DFT results

formula  system  method  remark  result
gaseous TiF4(NCMe)  name: (acetonitrile)tetrafluorotitanium  ωB97M-V//ωB97X-D3(BJ)  not checked against measurements  VIE 13.26 eV; adiabatic ionisation energy to the rearranged cation 10.96 eV; vertical electron affinity 0.10 eV; adiabatic electron affinity (optimised anion fragmented but still loosely held together) 1.75 eV; anion VDE (anion is a weakly bound complex of fragments) 3.26 eV
loss of F⁻ from TiF4(OH2) on gas-phase electron attachment to leave neutral TiF3(OH2)  -  PBE0-D3(BJ)//ωB97X-D3(BJ)  not checked against measurements  reaction threshold energy from thermochemistry at 0 K 2.13 eV
B impurity at the coincidence-matched Cu(111)/Ta(110) (bcc) heterointerface  Γ = 1/0.78 atoms/nm², 14:10 interface supercell, twisted by 10.2°, Ta lattice strained 3.1% and -2.7%  DFT (r2SCAN)  this method missed its lab check; an idealized interface, with no sites tried inside the Ta; the conductor would break within itself first  solute-induced change in the work of separation per solute atom in the Rice-Wang model, solute on the Cu side after fracture (negative = embrittling) 1.54 eV; work of separation with solute minus that without, per area (solute on the Cu side of the fracture) 0.32 J/m²
amorphous In-Zn oxide (In:Zn = 1:1)  In atom (with a share of the trapped electrons; neighbours O at 2.10, 2.20, 2.27 and 2.43 Å; nearest metal Zn at 2.65 Å; 2.84 Å from the defect) at interstitial H (charge -1; as a hydroxyl; nearest metals Zn at 2.3 Å, In at 2.5 Å, In at 2.6 Å, In at 2.8 Å and In at 2.8 Å)  DFT (r2SCAN)  not checked against measurements; a learned potential made the glass; metals trap two of the electrons, and in HSE06 such forms are almost never as stable as charge +1; includes a lasting rearrangement of the glass; without the cell's charged background, about 0.2 eV higher per unit of positive charge; with the core hole its sign may differ  In 1s binding energy shift in the initial-state approximation, relative to the In mean in the pristine film 0.22 eV; change in the atom's initial-state In 1s binding energy on introducing the defect -0.12 eV
bixbyite indium oxide  (Mg_In + V_In) complex, charge -1, spin 1/2, on the In site with 6 O at a mean 2.18 Å and the In site with 6 O at a mean 2.19 Å, about C1 symmetry, nucleus: O with 4 In at 2.16 to 2.26 Å, 3.61 Å from the atom with the most spin  r2SCAN on HSE06 geometries  -  ¹⁷O quadrupole coupling constant -1.28 MHz; ∫(ρ↑ − ρ↓) dV over the atom's Voronoi cell 0.020 electrons
parallel bilayer of BN in Ab Ab stacking  under 4 GPa of vertical compressive stress, atomic planes lettered upward, capitals mark anions  HSE06-D3(BJ) on r2SCAN+rVV10 geometries  not checked against measurements; sensitive to the layer spacing, which this method didn't relax  energy (enthalpy) relative to Ab Bc stacking 57.16 meV per unit cell
a 6-atom Cu cluster on bare GaN(10-10)  unreacted with the surface  r2SCAN+rVV10  this method missed its lab check  energy of the heaped or upright form less the flat-lying form 0.07 eV
one W atom on free-standing monolayer 1H-MoSe2 with one Mo vacancy  where it lands  r2SCAN+rVV10  -  q_Bader(W) 1.20 e; local magnetic moment on the W atom from Hirshfeld partitioning 0.00 μB; total spin magnetic moment 0 μB; nearest-neighbour W–Se distance 2.53 Å; nearest-neighbour W–Mo distance 3.31 Å